r2SCAN and r2SCAN+rVV10 gives AlBS3 (space group Cmc21) a static k value of 8.4.
r²SCAN gives double perovskite Sr2ZnUO6 a static k value of 16.9.
r²SCAN gives Hf(P2S6)2 (space group I41/a) a static k value of 8.1.
r²SCAN predicts that antifluorite Be2C has a static k value of 14.5.
r2SCAN and r2SCAN+rVV10 gives KF·2H2O (space group Pmc21) a static k value of 4.0.
r²SCAN gives La2HfSe5 (space group Pnma) a static k value of 21.9.
r2SCAN and r2SCAN+rVV10 predicts that Ag2MgSnSe4 (space group I-42m) has a static k value of 9.9.
r2SCAN+U and HSE06 gives CaSnVO5 (space group C2/c) (remark: has imaginary modes) a static k value of 22.8.
r2SCAN and r2SCAN+rVV10 gives Ba2CaSnTe4 (space group P2/m) a static k value of 23.1.
r²SCAN predicts that Sn(SeO3)2 (space group Pa-3) has a static k value of 6.5.
r2SCAN and r2SCAN+rVV10 predicts that Cs2AgBiCl6 double perovskite (space group Fm-3m) has a static k value of 10.1.
r²SCAN gives BaCuScSe3 (space group Cmcm) a static k value of 18.7.
r²SCAN gives LiNdTi2O6 (space group Pmc21) a static k value of 35.4. Experiment gives Li0.5Nd0.5TiO3 (alloy) a static permittivity of 75 (ceramic, microwave frequency).
r2SCAN and HSE06 predicts that RbCuPdF5 (space group Pnma) has a static k value of 5.7.
r²SCAN gives pyrochlore Lu2Ti2O7 (space group Fd-3m) (remark: has imaginary modes) a static k value of 285.0.
r²SCAN gives CdZnGe2P4 (space group I-4) a static k value of 12.8.
r2SCAN and r2SCAN+rVV10 gives ordered Cs0.4Li0.6I (space group C2/m) a static k value of 8.7.
r2SCAN+U and HSE06 gives Cu2AlCrO4 (space group P-3m1) a static k value of 8.5.
r2SCAN and r2SCAN+rVV10 predicts that C10H14CdN4O4 (space group P-1) has a static k value of 4.1.
r2SCAN+U and HSE06 predicts that Cu2NiSiO5 (space group C2/m) has a static k value of 7.7.
r2SCAN and r2SCAN+rVV10 gives WO2F2 (space group Cmcm) a static k value of 8.6.
r2SCAN and HSE06 gives KRhF6 (space group R-3) a static k value of 5.7.
r2SCAN and r2SCAN+rVV10 predicts that Na4HgP2 (space group R-3m) has a static k value of 8.6.
r²SCAN predicts that BaZnSi3O8 (space group P-1) has a static k value of 6.8. Experiment gives BaZnSi3O8 (phase not stated) a static permittivity of 6.6 (ceramic, at microwave frequency).
r²SCAN predicts that Sr2H3I (space group P-3m1) has a static k value of 11.2.
r2SCAN and r2SCAN+rVV10 gives ordered InAs0.75P0.25 (space group Pmm2) a static k value of 15.0.
r²SCAN predicts that MgInAlF6 (space group P312) has a static k value of 12.3.
r²SCAN gives Li2HfO3 (space group C2/c) a static k value of 28.6.
r²SCAN predicts that Mg2SeS (space group I-42d) has a static k value of 6.5.
r²SCAN predicts that K3LiP2O7 (space group C2221) has a static k value of 6.2.
r²SCAN predicts that Ba4In6O13 (space group Iba2) has a static k value of 17.3.
r2SCAN and r2SCAN+rVV10 predicts that AlSe (space group P63/mmc) has a static k value of 7.6.